Q: What does RPBE//PBE0-D3(BJ) give for the gas-phase reaction Ru(CH3)Cp(CO)2 → Ru(CH3)Cp(CO) + CO (remark: the same calculation in ωB97M-V missed its lab check)?
A: The reaction enthalpy at 298 K is 195.0 kJ/mol.

Task: estimate the PBE0-D3(BJ)//ωB97X-D3(BJ) result for the gas-phase reaction TiBr4 + HCOOH → Ti(HCOO)Br3 + HBr (remark: the same calculation in ωB97M-V missed its lab check on transition metals' reaction enthalpies).
Answer: reaction enthalpy at 298 K 28.9 kJ/mol

Q: What does r2SCAN-D4//PBE0-D3(BJ) give for the gas-phase reaction CH3CHCH2 → CH2CHCH2 + H?
A: The reaction enthalpy at 298 K is 338.1 kJ/mol.

Q: What does CCSD(T)//PBE0-D3(BJ) give for the gas-phase reaction Al(EtCp) → Al(CH3) + cyclo[C(CH2)CHCHCHCH] (remark: not checked against measurements)?
A: The reaction enthalpy at 298 K is 243.8 kJ/mol.

Q: What does ωB97M-V//PBE0-D3(BJ) give for the gas-phase reaction CH3CHNCH3 → CH3CHNCH2 + H (remark: not checked against measurements)?
A: The reaction enthalpy at 298 K is 368.9 kJ/mol.

Task: estimate the ωB97M-V//PBE0-D3(BJ) result for the gas-phase reaction GaMe2(OiPr) + NH3 → GaMe(NH2)(OiPr) + CH4 (remark: not checked against measurements).
Answer: reaction enthalpy at 298 K -49.4 kJ/mol, Gibbs energy of reaction at 298 K and 1 bar -48 kJ/mol, Gibbs energy of reaction at 500 K and 1 bar -48 kJ/mol and Gibbs energy of reaction at 700 K and 1 bar -47 kJ/mol

Task: estimate the ωB97M-V//PBE0-D3(BJ) result for the gas-phase reaction Ta(N(CH3)2)5 → Ta(N(CH3)2)4 + N(CH3)2 (remark: not checked against measurements).
Answer: reaction enthalpy at 298 K 277.0 kJ/mol

Q: What does r2SCAN-D4//PBE0-D3(BJ) give for the gas-phase reaction Sc(tBu)3 → ScH(tBu)2 + Me2C=CH2 (remark: not checked against measurements)?
A: The reaction enthalpy at 298 K is 103.2 kJ/mol.

Task: estimate the PBE0-D3(BJ)//ωB97X-D3(BJ) result for the gas-phase protolysis WH2Cp2 + HCOOH → WH(HCOO)Cp2 + H2 (remark: the same calculation in ωB97M-V missed its lab check on transition metals' reaction enthalpies).
Answer: reaction enthalpy at 298 K -13.4 kJ/mol

Task: estimate the PBE0-D3(BJ) result for the gas-phase reaction Ga(OMe) → GaH + HCHO (remark: not checked against measurements).
Answer: reaction enthalpy at 298 K 224.3 kJ/mol and reaction entropy at 298 K and 1 bar 121 J/(mol K)

Task: estimate the PBE0-D3(BJ)//ωB97X-D3(BJ) (ωB97X-V for some structures) result for the gas-phase reaction Ru(C6H6) + C6H5OH → RuH(OC6H5)(C6H6) (second reactant: a molecular model of a phenolic hydroxyl; surface modeled: an oxidised carbon mask, or a resist) (remark: not checked against measurements).
Answer: reaction enthalpy at 298 K -165.3 kJ/mol

Q: What does ωB97M-V//PBE0-D3(BJ) in PySCF give for the gas-phase reaction Al(CH3CH(CH3)O)(N(CH3)2)2 → Al(CH3CH(CH2)O)(N(CH3)2) + HN(CH3)2 (remark: not checked against measurements)?
A: The reaction enthalpy at 298 K is 171.9 kJ/mol.

Q: What does r2SCAN-D4//ωB97X-D3(BJ) give for the gas-phase oxidative addition MoCp2 + H2 → MoH2Cp2 (remark: the same calculation in ωB97M-V missed its lab check on transition metals' reaction enthalpies)?
A: The reaction enthalpy at 298 K is -119.7 kJ/mol.

Task: estimate the CCSD(T)//ωB97X-D3(BJ) result for the insertion NbI5(g) + SiH2(g) → Nb(SiH2I)I4(g) (remark: the same calculation in ωB97M-V missed its lab check on transition metals' reaction enthalpies; the bond is only partly broken in the product).
Answer: reaction enthalpy at 298 K -242.6 kJ/mol

Q: What does PBE0-D3(BJ) give for the gas-phase reaction Cu(NEt2) → Cu(NHEt) + C2H4 (remark: not checked against measurements)?
A: The reaction enthalpy at 298 K is 94.7 kJ/mol and the reaction entropy at 298 K and 1 bar is 167 J/(mol K).

Task: estimate the PBE0-D3(BJ)//ωB97X-D3(BJ) result for the gas-phase protolysis Ir(EtCp)(chd) + CH3OH → Ir(CH3O)(chd) + EtCpH (EtCpH: 1-ethylcyclopentadiene, chd: 1,3-cyclohexadiene) (remark: the same calculation in ωB97M-V missed its lab check on transition metals' reaction enthalpies).
Answer: reaction enthalpy at 298 K 174.8 kJ/mol